Computed values

When the reaction HfH(cyclo[CCHCHCHCH])Cp(NH)Cl* → HfHCp(NH)Cl* + cyclo[CCHCHCHCH]* on Hf/N-terminated HfN(100) is calculated with RPBE//rev-vdW-DF2 (remark: this method puts whole depositions too far uphill), the ΔE$_{rxn}$ (species adsorbed separately) is 0.57 eV.
We ran rev-vdW-DF2 on the reaction Ni(Me-amd)* + H* → Ni* + HMe-amd* on Al-terminated NiAl(100) (HMe-amd: N,N'-dimethylacetamidine, Me-amd: N,N'-dimethylacetamidinate) (remark: this method puts whole depositions too far uphill) and found that its ΔE$_{rxn}$ (species adsorbed separately) is 0.07 eV.